Simulation summary

Task: estimate the HSE06 hybrid DFT result for the point defect Sc_Y (next to 3 As and 3 Te) in trigonal Y3AsTe2 [P-3m1, no. 164] (1 in 12) (remark: doubtful: it includes the strain energy of another functional's geometry).
Answer: substitution energy E_sub 0.64 eV

Q: What does DFT (PBEsol) give for the point defect I_Se (site 3 of 4) in monoclinic Pb2SnSe3 [P2/m, no. 10] (1 in 12) (remark: doubtful)?
A: The substitution energy E_sub is 0.43 eV.

Task: estimate the DFT (PBEsol) result for the point defect Bi_Fe in orthorhombic FeNiSnO4 [Imma, no. 74] (1 in 4).
Answer: substitution energy E_sub 1.10 eV

Q: What does r²SCAN+SOC give for the point defect Sc_Ti in tetragonal Ti2FePt [P4/mmm, no. 123] (1 in 16)?
A: The substitution energy E_sub is 0.07 eV.

Q: What does DFT (PBEsol) give for Pt substituting for Ni (next to 4 Co, 4 Ir and 4 Ni) in MoIrCo3Ni3 [P-4m2] (1 in 12)?
A: The substitution energy E_sub is -0.01 eV.

Q: What does BEEF-vdW give for the point defect Ir_Si (site 2 of 2) in orthorhombic FeSi2 (1 in 16) (remark: doubtful: it includes the strain energy of another functional's geometry)?
A: The substitution energy E_sub is 1.92 eV.

Q: What does r2SCAN meta-GGA give for the point defect Sn_Ga (next to 6 Cr, 4 Ga and 4 Mn) in tetragonal Cr3MnGa2 [P4mm, no. 99] (1 in 8)?
A: The substitution energy E_sub is 1.33 eV.

Q: What does HSE06 hybrid DFT give for the point defect Si_Ti in c-TiS2 (1 in 16)?
A: The substitution energy E_sub is 3.02 eV.

Task: estimate the r2SCAN meta-GGA result for the point defect Te_Ge in thortveitite-type Sc2Ge2O7 [C2/m, no. 12] (1 in 6) (remark: doubtful).
Answer: substitution energy E_sub 3.99 eV

Q: What does HSE06 hybrid DFT give for the point defect Au_Ni in cubic Cr3Ni [Pm-3n, no. 223] (1 in 8) (remark: doubtful: the cells may differ in a second way, such as a distortion that only some of them made, so their differences needn't come from the stated change)?
A: The substitution energy E_sub is 0.63 eV.

Q: What does r²SCAN+D3(BJ) give for the point defect Cd_Al in orthorhombic CuAlSTe [I2_12_12_1, no. 24] (1 in 8) (remark: doubtful: it includes the strain energy of another functional's geometry)?
A: The substitution energy E_sub is 1.07 eV.

Q: What does SevenNet-0+D3(BJ) (machine-learned potential) give for the point defect P_O (5-fold site) in orthorhombic perovskite SrSnO3 [Pnma, no. 62] (1 in 24)?
A: The substitution energy E_sub is 6.10 eV.

Task: estimate the r²SCAN+SOC result for the point defect Hf_Nb in tetragonal TaNb2Mo5 [I4/mmm, no. 139] (1 in 8) (remark: doubtful: it includes the strain energy of another functional's geometry).
Answer: substitution energy E_sub 0.28 eV

Q: What does r2SCAN meta-GGA give for the point defect O_S in tetragonal Ag2HgGeS4 [I-42m, no. 121] (1 in 16)?
A: The substitution energy E_sub is -0.75 eV.

Task: estimate the r²SCAN+rVV10+SOC result for Mg substituting for In (next to 9 In) in CoIn8 [P31m] (1 in 24).
Answer: substitution energy E_sub 0.11 eV

Task: estimate the N12 result for Zr substituting for Nb in A15 Nb3Sn [Pm-3n] (1 in 24) (remark: doubtful: it includes the strain energy of another functional's geometry).
Answer: substitution energy E_sub 0.03 eV

Task: estimate the SevenNet-l3i5 (machine-learned potential) result for the point defect Br_Te (site 1 of 4) in trigonal TaMoSe2Te2 [P3m1, no. 156] (1 in 12) (remark: doubtful: it includes the strain energy of another functional's geometry).
Answer: substitution energy E_sub 0.15 eV

Task: estimate the DFT (PBEsol) result for the point defect Mg_Bi in orthorhombic Sc4ZrNi2Bi [Fmmm, no. 69] (1 in 4).
Answer: substitution energy E_sub 2.18 eV

Task: estimate the DFT (PBEsol) result for the point defect Cd_Ga in orthorhombic OsGa2 [Fddd, no. 70] (1 in 24).
Answer: substitution energy E_sub 1.97 eV

Q: What does rVV10 give for Sn substituting for Hf (site 2 of 3) in Hf3ZrS7Se [P3m1] (1 in 12)?
A: The substitution energy E_sub is 3.75 eV.

Task: estimate the r2SCAN meta-GGA result for Fe substituting for Co in CaCo2In9 [P6/mmm] (1 in 6).
Answer: substitution energy E_sub 0.77 eV

Task: estimate the optB88-vdW result for the point defect Si_Pt in trigonal Pt2Al3 [P-3m1, no. 164] (1 in 18) (remark: doubtful: it includes the strain energy of another functional's geometry).
Answer: substitution energy E_sub 3.56 eV

Task: estimate the r²SCAN+rVV10 result for the point defect Sc_Cr (12-fold site) in cubic Cr23C6 [Fm-3m, no. 225] (1 in 23).
Answer: substitution energy E_sub 0.14 eV

Q: What does vdW-DF2 give for the point defect Fe_Mn in G-phase MnAl12 (1 in 4)?
A: The substitution energy E_sub is 0.08 eV.

Task: estimate the HSE06 hybrid DFT result for the point defect In_Zn in wurtzite-stannite Cu2ZnSnS4 (1 in 4) (remark: doubtful: it includes the strain energy of another functional's geometry).
Answer: substitution energy E_sub 1.67 eV

Task: estimate the DFT-LDA result for the point defect Ru_Sb in orthorhombic Cu3SbS4 [Pmn2_1, no. 31] (1 in 4) (remark: doubtful: it includes the strain energy of another functional's geometry).
Answer: substitution energy E_sub -0.05 eV

Task: estimate the DFT (PBEsol) result for Zr substituting for Ir in Nb3Ir [Pm-3n] (1 in 8) (remark: doubtful).
Answer: substitution energy E_sub 2.45 eV

Task: estimate the r²SCAN+rVV10 result for Bi substituting for Te (site 3 of 4) in TaMo3S4Te4 [Pm] (1 in 8).
Answer: substitution energy E_sub 1.14 eV

Task: estimate the r²SCAN+rVV10 result for Ir substituting for Bi in tetradymite-type Bi2Te2Se (1 in 14).
Answer: substitution energy E_sub 1.07 eV

Q: What does r²SCAN+rVV10 give for the point defect Pb_Zn in hexagonal ZnTe [P6_422, no. 181] (1 in 12) (remark: doubtful)?
A: The substitution energy E_sub is 0.78 eV.

Task: estimate the r²SCAN+SOC result for the point defect Pb_Au in B11 TiAu [P4/nmm, no. 129] (1 in 16) (remark: doubtful: it includes the strain energy of another functional's geometry).
Answer: substitution energy E_sub 1.33 eV

Task: estimate the r²SCAN+rVV10 result for the point defect Cr_Si in high-pressure clinoenstatite (MgSiO3) (1 in 8) (remark: doubtful: it includes the strain energy of another functional's geometry).
Answer: substitution energy E_sub 3.40 eV